DFT results

We ran r²SCAN on V3Pt5 in Amm2 and found that its mean density of states in a window of roughly ±0.4 eV centred on E_F is 0.942 states/eV per atom.

When a neutral Ta_i center in NaBa2Ta3O9 in P-3m1 (supercell of 30 atoms) is calculated with r²SCAN, the mean density of states in a window of roughly ±0.4 eV centred on E_F is 0.223 states/eV per atom.

When a Be_Si center in B20 nickel monosilicide (25% Be substitution) is calculated with LDA, the mean density of states in a window of roughly ±0.4 eV centred on E_F is 0.316 states/eV per atom.

We ran r²SCAN on a P_N center (site 1 of 7) in ZrTi5NbN7 in Cm (sublattice concentration 1/21) and found that its mean density of states in a window of roughly ±0.4 eV centred on E_F is 0.422 states/eV per atom.

When a neutral V_Ni center (next to 5 Ni and 7 Pt) in Pt7Ni5 in P2/m (supercell of 24 atoms) is calculated with r²SCAN+rVV10, the mean density of states in a window of roughly ±0.4 eV centred on E_F is 0.997 states/eV per atom, the spin polarisation near the Fermi level is -42.96 %, the net spin magnetic moment per cell is 12.96 μ_B and the max. atomic spin moment m_s is 1.078 μ_B.

We ran HSE12s on Ti2NbRu6Al3 in C2/m and found that its mean density of states in a window of roughly ±0.4 eV centred on E_F is 0.537 states/eV per atom.

We ran optPBE-vdW on a neutral V_Hf center (next to 9 Ag and 1 Pd) in Hf2PdAg3 in P4mm (supercell of 24 atoms) and found that its mean density of states in a window of roughly ±0.4 eV centred on E_F is 0.478 states/eV per atom.

We ran GGA-PBEsol on Cu substituting for Co in Fe2CoGe in F-43m (25% Cu) and found that its mean density of states in a window of roughly ±0.4 eV centred on E_F is 0.649 states/eV per atom, its spin polarisation near the Fermi level is -16.17 %, its net spin magnetic moment per cell is 19.91 μ_B and its max. atomic spin moment m_s is 2.584 μ_B.

When a neutral H_i center in Ti6GaSn2 in P31m (supercell of 27 atoms) is calculated with rev-vdW-DF2, the mean density of states in a window of roughly ±0.4 eV centred on E_F is 0.893 states/eV per atom.

We ran HSE on ZrV7C4S4 in P-3m1 (pair arrangement: intermediate) and found that its mean density of states in a window of roughly ±0.4 eV centred on E_F is 0.347 states/eV per atom.

When a neutral S vacancy (site 3 of 4) in TaTi2SnS8 in C2/m (24-atom cell) is calculated with rVV10, the mean density of states in a window of roughly ±0.4 eV centred on E_F is 0.448 states/eV per atom.

We ran GGA-PBEsol on Sr2MgAg in P4/mmm and found that its mean density of states in a window of roughly ±0.4 eV centred on E_F is 0.803 states/eV per atom.

When Zr4NiGe in I422 is calculated with r²SCAN, the mean density of states in a window of roughly ±0.4 eV centred on E_F is 1.049 states/eV per atom.

We ran GGA-PBEsol on BaAg2VSe3S in P1 and found that its mean density of states in a window of roughly ±0.4 eV centred on E_F is 0.319 states/eV per atom, its spin polarisation near the Fermi level is 83.24 %, its max. atomic spin moment m_s is 1.009 μ_B and its mixing enthalpy with respect to I222 BaAg2VS4 and I222 BaAg2VSe4 is -1.053 meV atom⁻¹.

We ran HSE12s on an Au_Sb center in rhombohedral antimony in R-3m (6.25% Au substitution) and found that its mean density of states in a window of roughly ±0.4 eV centred on E_F is 0.329 states/eV per atom.

When LaRhSn3 in I4mm is calculated with GGA-PBEsol, the mean density of states in a window of roughly ±0.4 eV centred on E_F is 0.380 states/eV per atom.

When a neutral Cu vacancy (site 3 of 3) in Sr2LaCu9 in C2/m (36-atom cell) is calculated with HSE, the mean density of states in a window of roughly ±0.4 eV centred on E_F is 0.421 states/eV per atom.

We ran rVV10 on a Nb_Ta center in ZrTaSe2Te2 in P-3m1 (8.33% Nb substitution) (remark: doubtful: the cells may differ in a second way, such as a distortion that only some of them made, so their differences needn't come from the stated change) and found that its mean density of states in a window of roughly ±0.4 eV centred on E_F is 0.421 states/eV per atom.

We ran r²SCAN on Pb substituting for Ga in TaPt9Ga2 in P4/mmm (1 in 8) and found that its mean density of states in a window of roughly ±0.4 eV centred on E_F is 0.379 states/eV per atom.

When NbW2MoS8 in Pmm2 is calculated with r²SCAN+rVV10, the mean density of states in a window of roughly ±0.4 eV centred on E_F is 0.271 states/eV per atom.

We ran GGA-PBEsol on a Ni_Co center (site 5 of 10) in Co5Cu2 in P3m1 (10% Ni substitution) and found that its mean density of states in a window of roughly ±0.4 eV centred on E_F is 0.854 states/eV per atom, its spin polarisation near the Fermi level is -53.71 %, its net spin magnetic moment per cell is 14.88 μ_B and its max. atomic spin moment m_s is 1.652 μ_B.

We ran BEEF-vdW on Sr2CaPt7Al2 in R-3m and found that its mean density of states in a window of roughly ±0.4 eV centred on E_F is 0.404 states/eV per atom.

When a Ta_Hf center in Hf3V2Ge3 in P6_3/mcm (sublattice concentration 1/12) is calculated with GGA-PBEsol, the mean density of states in a window of roughly ±0.4 eV centred on E_F is 0.637 states/eV per atom.

When a neutral Al_Ge center in YRhAl4Ge2 in R-3m (supercell of 32 atoms) is calculated with GGA-PBEsol, the mean density of states in a window of roughly ±0.4 eV centred on E_F is 0.299 states/eV per atom.